Calculations on TaVO₄ (space group P-42₁m) (ferromagnetic) with PBE (remark: doubtful: it includes the strain energy of another functional's geometry) yield a heat of formation of -2.57 eV atom⁻¹.

With r2SCAN, we obtain for BaAl2SnO6 (space group R32) an electron effective mass m* of 0.28 m_e.

Calculations on a sheet of SnCl2 with r2SCAN yield a calculated energy band gap of 2.65 eV.

Calculations on SnCd₃Se₂Te₂ (space group Pm) (in the SnGe₃Se₂Te₂ lattice) with rev-vdW-DF2 yield a mean nearest-neighbour distance of 2.859 Å and a ⟨d_NN⟩ (Cd site, 3-fold coordination) of 2.914 Å.